Q: What does r2SCAN give for the (201) NaAgGa6 surface in P4/mmm?
A: The surface energy γ is 0.71 J m⁻².

Task: estimate the r2SCAN+U result for ZnCoTe3O8 in C2.
Answer: computed band-gap energy 3.29 eV

Task: estimate the r2SCAN+D4 result for ordered GaSe0.5S0.5 in P-3m1.
Answer: frequency of the lowest-lying optic mode at the zone centre 19 1/cm, highest zone-centre phonon wavenumber with the longitudinal-optical (LO) correction 343 1/cm and maximum eigenvalue of the total (electronic + ionic) static dielectric tensor 9.86

Q: What does r2SCAN give for Mg4AuHg in Pmc21?
A: The enthalpy of formation is -0.37 eV per atom.

Task: estimate the r2SCAN result for Sc2ZrN3 in C2/m.
Answer: mean atomic volume 11.6 Å³ per atom

Q: What does r2SCAN give for Nb4MoMn in P4/mmm?
A: The enthalpy of formation is -0.01 eV per atom.

Task: estimate the r2SCAN+rVV10 result for MgPd2Si in Cmcm.
Answer: plasma energy along the a direction 5.58 eV, Drude plasma frequency for E ∥ b 4.22 eV, plasma frequency along the c axis 4.58 eV and maximum directional plasma frequency ωp,max 5.58 eV

Q: What does an independent-particle absorption spectrum (r2SCAN, shifted to HSE06's gap) give for Sr2MgGe2O7 in P-421m?
A: The computed absorption onset offset E_onset − Eg is 0.11 eV, the birefringence (λ = 589 nm) is 0.041 and the refractive index at 589 nm is 1.70.

Task: estimate the r2SCAN result for Nb5Al2C3 in R-3m.
Answer: bulk modulus 201 GPa

Task: estimate the r2SCAN result for Ca2La2MgTi3O12 in P1.
Answer: LTC in the direction of easiest heat flow at room temperature from the phonon Boltzmann equation at the r2SCAN level 2.74 W/(m·K)

Task: estimate the r2SCAN result for the (021) HfPdAu2 surface in Pmmn.
Answer: surface energy γ 1.40 J m⁻²

Task: estimate the r2SCAN result for Fe4Pt in I4/m.
Answer: max. atomic moment 2.96 μB, saturation magnetization 2.20 T, magnitude of the spin polarisation of the Fermi-level density of states 55 % and E(lowest non-FM order) − E(FM) 129 meV per magnetic atom

Task: estimate the r2SCAN result for ordered Mg0.5Cd0.5Ag in Fm-3m.
Answer: bulk modulus 81 GPa

Q: What does HSE06 give for 2H delafossite AgCoO2?
A: The computed minimum direct band gap is 3.48 eV.

Q: What does r2SCAN+rVV10 give for Ti3Sn7O20 in Cmmm?
A: The enthalpy of formation is -2.35 eV per atom.

Q: What does Meep, on r2SCAN give for HfTaFe4 in P-3m1?
A: The wire-grid polarisation extinction ratio for 365 nm light is 31.5 dB and the wire-grid polarizer transmittance at 365 nm is 66 %.

Q: What does r2SCAN give for Nb7B4C4 in Immm?
A: The density ρ is 7.51 g/cm3, the ΔE vs. competing phases is -6 meV per atom, the cohesive energy is 7.44 eV per atom and the N(EF) is 0.19 per eV per atom.

Task: estimate the r2SCAN+rVV10 result for Bi2GeTe4 in R3m.
Answer: shear modulus of elasticity 21 GPa and E 51 GPa

Q: What does Boltzmann equation in r2SCAN give for Mg5CdO6 in P-3m1 (temperature: 300)?
A: The average lattice thermal conductivity at room temperature from the Boltzmann transport equation with r2SCAN is 13.58 W/(m·K), the smallest principal value of the lattice thermal conductivity tensor at room temperature calculated with the r²SCAN functional is 6.87 W/(m·K), the κL,max/κL,min (r2SCAN, 300 K) is 2.46, the mean relative phonon linewidth at room temperature (r2SCAN) is 1.2 % and the off-diagonal share of the lattice thermal conductivity at room temperature from r2SCAN Boltzmann transport is 5.13 %.

Task: estimate the r2SCAN+rVV10 result for the (31-1) surface of Ba2Cu2ThS5 in C2/m.
Answer: surface energy γ 0.62 J m⁻²

Q: What does HSE06 give for ZnGaAlO4 in Imma?
A: The computed minimum direct band gap is 5.18 eV.

Task: estimate the Boltzmann equation in r2SCAN, with Hg's mass set to 112.4 result for HgWN2 in P63/mmc (temperature: 300, grain: 50, mass of: Hg, mass: 112.4) (remark: without scattering by electrons; metallic, and in good metals electrons carry most of the heat; the lattice part leaves out scattering by electrons, so may be too high).
Answer: b-axis lattice thermal conductivity at room temperature (BTE, r2SCAN) with the atomic mass of one element changed 84.39 W/(m·K), κL along c at room temperature (r2SCAN BTE, mass of one atomic species changed) 41.47 W/(m·K) and κl,avg (T = 300 K, grain size 50 nm, BTE/r2SCAN, mass of one species altered) 22.71 W/(m·K)

Q: What does r2SCAN give for TaNi4Al3 in R-3m?
A: The bulk modulus is 188 GPa.

Task: estimate the r2SCAN+rVV10, from the elastic constants result for Cs3AuO in P63/mmc.
Answer: longitudinal elastic wave velocity of the polycrystalline aggregate 1.92 km s⁻¹, polycrystalline transverse sound velocity 0.93 km s⁻¹ and Debye temperature θD calculated from elastic constants 85 K

Q: What does r2SCAN+U, with HSE06's ε∞ give for LaBi4Fe5O15 in P1?
A: The maximum electromechanical coupling coefficient k_t² is 26.7 %, the largest g33 over all crystal orientations is 77.5 mV m/N, the highest thin-film figure of merit for energy harvesting (e31,f²/ε) is 24.5 GPa and the maximum thickness-shear electromechanical coupling coefficient k² is 35.8 %.

Task: estimate the r2SCAN+rVV10 result for the (22-1) surface of Ca6Bi3O in Cc.
Answer: surface energy γ 0.55 J m⁻²

Q: What does r2SCAN give for orthorhombic MoGe2?
A: The density ρ is 8.50 g/cm3, the ΔE vs. competing phases is -75 meV per atom, the cohesive energy is 4.61 eV per atom and the N(EF) is 0.10 per eV per atom.
Experimentally, MoGe2 (β, MoSi2 type, I4/mmm) has a density of 8.91 g/cm³ (calculated from X-ray cell).

Task: estimate the r2SCAN result for Ba3Ta2O7 in I4/mmm (remark: without scattering by electrons; metallic, and in good metals electrons carry most of the heat; the lattice part leaves out scattering by electrons, so may be too high).
Answer: κph,a (300 K, r2SCAN BTE) 9.34 W/(m·K), b-axis lattice thermal conductivity at room temperature from the Boltzmann transport equation with r2SCAN 9.34 W/(m·K), lattice thermal conductivity κL in the c direction at room temperature from the phonon BTE with the r2SCAN functional 3.82 W/(m·K), isotropic average of the lattice thermal conductivity tensor at room temperature without isotopic disorder (phonon Boltzmann equation, r2SCAN meta-GGA) 7.53 W/(m·K) and LTC in the direction of easiest heat flow at room temperature from the phonon Boltzmann equation at the r2SCAN level 9.34 W/(m·K)

Task: estimate the r2SCAN+rVV10 result for Y4BSe3 in R-3m.
Answer: enthalpy of formation -1.61 eV per atom

Q: What does Boltzmann equation in r2SCAN, with Ga's mass set to 27 give for Y4Ga4O11 in P1 (temperature: 300, grain: 20, mass of: Ga, mass: 27.0)?
A: The κl,avg (T = 300 K, grain size 20 nm, BTE/r2SCAN, mass of one species altered) is 1.97 W/(m·K).

Task: estimate the HSE06 result for Ba2LuSbO6 in Fm-3m.
Answer: BTE-calculated a-axis lattice thermal conductivity κL at room temperature at the HSE06 level 4.82 W/(m·K), b-axis lattice thermal conductivity at room temperature (HSE06, phonon BTE) 4.82 W/(m·K), lattice thermal cond. κ_latt ∥ c (T = 300 K, HSE06, Boltzmann eq.) 4.82 W/(m·K), phonon mean free path at 50% cumulative lattice thermal conductivity at room temperature (BTE, HSE06) 9.2 nm, average isotopically pure lattice thermal conductivity at room temperature (BTE, HSE06) 4.83 W/(m·K) and HSE06-BTE ratio of four-phonon to total scattering for heat-conducting modes at room temperature 20.0 %

Task: estimate the r2SCAN+rVV10 result for ordered LiIn0.5Al0.5Se2 in I-4.
Answer: κph,a (300 K, r2SCAN BTE) 6.03 W/(m·K), b-axis lattice thermal conductivity at room temperature from the Boltzmann transport equation with r2SCAN 6.03 W/(m·K), lattice thermal conductivity κL in the c direction at room temperature from the phonon BTE with the r2SCAN functional 8.33 W/(m·K), Λ50 at room temperature (phonon BTE, r2SCAN) 104.3 nm, isotropic average of the lattice thermal conductivity tensor at room temperature without isotopic disorder (phonon Boltzmann equation, r2SCAN meta-GGA) 6.99 W/(m·K) and relative weight of four-phonon processes in the scattering of heat-conducting phonons at room temperature (r2SCAN Boltzmann transport) 13.0 %